crystal & space group & functional & result \\
\hline
C8H26O4Pt2 & P-1 & r²SCAN+rVV10 & theoretical min. direct gap 3.44 eV; theoretical band gap in the presence of spin-orbit coupling 3.36 eV \\
KAlSe2 & C2/c & r²SCAN+rVV10 & theoretical min. direct gap 3.35 eV \\
BiF8Hg2K & Pmmm & hybrid DFT (HSE06) & theoretical min. direct gap 4.43 eV; theoretical band gap in the presence of spin-orbit coupling 3.92 eV; theoretical lowest direct energy gap with spin–orbit effects 4.33 eV \\
TlCrMo2O8 & Pnma & hybrid DFT (HSE06) & theoretical min. direct gap 4.25 eV; theoretical band gap in the presence of spin-orbit coupling 4.24 eV \\
Ba2IrO6Sr & C2/m & GW (G0W0@r²SCAN) & theoretical min. direct gap 1.82 eV; quasiparticle weight at the valence band maximum 0.70; quasiparticle renormalization factor Z at the CBM 0.72 \\
Ca2Cd2As3 & C2/m & DFT (r2SCAN) & theoretical min. direct gap 0.72 eV \\
C28H40NiO2P2 & P-1 & hybrid DFT (HSE06) & theoretical min. direct gap 3.77 eV; theoretical band gap in the presence of spin-orbit coupling 3.74 eV \\
TlV2Cl6 & C2/m & hybrid DFT (HSE06) & theoretical min. direct gap 1.00 eV \\
Tl4US4 & C2/m & hybrid DFT (HSE06) & theoretical min. direct gap 2.19 eV \\
Ba3Bi2 & P-3m1 & r²SCAN+rVV10 & theoretical min. direct gap 0.75 eV; theoretical band gap in the presence of spin-orbit coupling 0.23 eV \\
Rb4S5U & I4/m & hybrid DFT (HSE06) & theoretical min. direct gap 2.15 eV; theoretical band gap in the presence of spin-orbit coupling 1.63 eV; theoretical lowest direct energy gap with spin–orbit effects 1.76 eV \\
CuMoO4 & P-1 & DFT (r2SCAN) & theoretical min. direct gap 1.37 eV \\
LaO8RbW2 & C2/m & hybrid DFT (HSE06) & theoretical min. direct gap 5.24 eV; theoretical band gap in the presence of spin-orbit coupling 5.16 eV; theoretical lowest direct energy gap with spin–orbit effects 5.19 eV \\
O9Si3SrZr & P-6c2 & hybrid DFT (HSE06) & theoretical min. direct gap 6.70 eV; theoretical band gap in the presence of spin-orbit coupling 6.52 eV \\
S3Sr2Zn & Pnma & hybrid DFT (HSE06) & theoretical min. direct gap 3.37 eV; theoretical band gap in the presence of spin-orbit coupling 3.35 eV \\
Cl5FeLiNa & C2/c & hybrid DFT (HSE06) & theoretical min. direct gap 2.84 eV \\
Rb2NaInF6 & Fm-3m & hybrid DFT (HSE06) & theoretical min. direct gap 7.80 eV; theoretical band gap in the presence of spin-orbit coupling 7.77 eV \\
Ce4O4S3 & Pbam & hybrid DFT (HSE06) & theoretical min. direct gap 1.13 eV \\
Br5Cs2FTc & I4mm & hybrid DFT (HSE06) & theoretical min. direct gap 2.96 eV \\
RaCaMgAs2 & Cmc21 & hybrid DFT (HSE06) & theoretical min. direct gap 1.41 eV; theoretical band gap in the presence of spin-orbit coupling 1.22 eV; theoretical lowest direct energy gap with spin–orbit effects 1.41 eV \\
Sr2CaSe3 & Immm & hybrid DFT (HSE06) & theoretical min. direct gap 3.58 eV; theoretical band gap in the presence of spin-orbit coupling 2.88 eV; theoretical lowest direct energy gap with spin–orbit effects 3.51 eV \\
K5GaO4 & Pmmn & hybrid DFT (HSE06) & theoretical min. direct gap 3.45 eV; theoretical band gap in the presence of spin-orbit coupling 3.45 eV \\
CuAsCl & R-3m & hybrid DFT (HSE06) & theoretical min. direct gap 0.83 eV; theoretical band gap in the presence of spin-orbit coupling 0.82 eV; theoretical lowest direct energy gap with spin–orbit effects 0.82 eV \\
C17H13F4NO & P-1 & hybrid DFT (HSE06) & theoretical min. direct gap 3.60 eV; theoretical band gap in the presence of spin-orbit coupling 3.60 eV \\